First-principles data

1. TaW₂ (Cmmm): r2SCAN density 18.44 g/cm³, mean distance to the nearest neighbour 2.761 Å, lattice constant a 4.532 Å, lattice constant b 13.60 Å, lattice constant c 3.207 Å, mean distance from the W site to its 8 nearest neighbours 2.772 Å
2. sodium tin bromide (Cmc2₁), +1% isotropic strain within the (010) plane: LDA theoretical smallest direct gap 2.327 eV